DFT results

When phosphorus at the oxygen position (P_O) in beta-gallium oxide (4-coordinate O site, mean O–Ga bond length 2.01 Å, spin-only moments 1 μB (charge +4) and 0 μB (charge +3)) is calculated with DFT (r2SCAN) (remark: it has rearranged away from the named sites; one charge is never the lowest (negative U); the same atoms are lower as another defect; an unsure charge correction; one vibration describes it poorly; such barriers missed their lab check, and real ones can be far lower), the Marcus capture barrier (electron capture at charge +4) is 0.11 eV.